Calculated properties

Formula; Space group; System; Functional; Result
Ni5Co3; Cmmm, #65; -; WC; "near-Fermi-level density of states (DOS, window half-width ≈ 0.4 eV) 1.252 states/eV per atom; near-EF spin polarization -69.65 %; largest atomic spin magnetic moment 1.730 Bohr magnetons"
InIr4Ti3; P4/mmm, #123; neutral Vac(Ti) (site 3 of 3), 32-atom cell; r2SCAN; near-Fermi-level density of states (DOS, window half-width ≈ 0.4 eV) 0.491 states/eV per atom
Ag3Gd3SiGe2; P-6, #174; -; r2SCAN; "near-Fermi-level density of states (DOS, window half-width ≈ 0.4 eV) 0.185 states/eV per atom; near-EF spin polarization 5.65 %; Voigt–Reuss–Hill shear modulus 52.81 GPa; Hill-averaged Young's modulus 132.1 GPa; highest Gamma-point phonon wavenumber of the calculated cell 269.2 cm-1; largest atomic spin magnetic moment 7.093 Bohr magnetons"
Cu5Rh3; R-3m, #166; neutral Vac(Cu) (site 1 of 3), 32-atom cell; HSEsol; near-Fermi-level density of states (DOS, window half-width ≈ 0.4 eV) 0.644 states/eV per atom
Pd4SiP; I41/amd, #141; -; optB88-vdW; near-Fermi-level density of states (DOS, window half-width ≈ 0.4 eV) 0.561 states/eV per atom
LaRh6Se8; R-3; -; r2SCAN; near-Fermi-level density of states (DOS, window half-width ≈ 0.4 eV) 0.424 states/eV per atom
L12 Fe3Pt; Pm-3m; Sn substituting for Pt, 1 in 8; BEEF-vdW; "near-Fermi-level density of states (DOS, window half-width ≈ 0.4 eV) 1.086 states/eV per atom; near-EF spin polarization -42.28 %; largest atomic spin magnetic moment 2.579 Bohr magnetons"
Zn4AuSr2Ge3; C222, #21; -; HSE06; near-Fermi-level density of states (DOS, window half-width ≈ 0.4 eV) 0.245 states/eV per atom
Y2BiTe; R-3m; -; r2SCAN; near-Fermi-level density of states (DOS, window half-width ≈ 0.4 eV) 0.423 states/eV per atom
InMgPt4La4; P4/m, #83; -; HSE03; near-Fermi-level density of states (DOS, window half-width ≈ 0.4 eV) 0.575 states/eV per atom
Pd3NiSi4; Pm; neutral Pd vacancy (site 2 of 3), 32-atom cell; r2SCAN; near-Fermi-level density of states (DOS, window half-width ≈ 0.4 eV) 0.279 states/eV per atom
full-Heusler GaMnCo2; -; Cu(Mn), 1 in 8; r2SCAN; "near-Fermi-level density of states (DOS, window half-width ≈ 0.4 eV) 0.687 states/eV per atom; near-EF spin polarization 2.91 %; net spin magnetic moment per cell 34.31 Bohr magnetons; largest atomic spin magnetic moment 2.923 Bohr magnetons"